Calculated properties

Task: estimate the DFT-PBEsol result for Ba₃SrMg₂P₃Cl₃ [Cm] (remark: doubtful: the cell and its end members may not have kept one structure).
Answer: mixing enthalpy with respect to C2/m Ba₄Mg₂P₃Cl₃ and C2/m Sr₄Mg₂P₃Cl₃ -6.165 meV per atom